Computed values

tetragonal BaAg$_2$AuZn intermetallic (No. 107) was studied in PET-MAD-S 1.6 (machine-learned potential) (remark: without LO-TO splitting), where its top optical phonon equals 172 cm-1.
Within N12, cubic tantalum carbide (+3% uniaxial strain parallel to [111]) (remark: without LO-TO splitting) is found to have a top optical phonon of 580 cm-1.